Computed values

crystal; symmetry; theory; result
chalcopyrite In0.5Ga0.5P; -; DD-RSH-CAM with spin-orbit coupling; calculated difference between the lowest direct and fundamental band gaps (E_dir − E_g) in DD-RSH-CAM 0.00 eV
Sr5Co2Fe2O11; Immm, No. 71; r2SCAN+U; formation energy from the elements -2.32 eV atom⁻¹